Crystal  Space group  Case  Method  Result
YMnSi  Pnma  neutral Y-on-Mn antisite, 24-atom cell  GGA-PBEsol  N(E) within ~0.4 eV of EF 0.860 states/eV per atom; spin polarization ratio near the Fermi energy -7.22 %; net spin magnetization integrated over the cell 3.693 μB; highest spin magnetic moment among all atomic sites 2.786 μB
cubic CuRh2O4  Fd-3m  neutral V_Rh defect, 28-atom supercell  GGA-PBEsol  N(E) within ~0.4 eV of EF 0.812 states/eV per atom; net spin magnetization integrated over the cell 0.000 μB; highest spin magnetic moment among all atomic sites 0.000 μB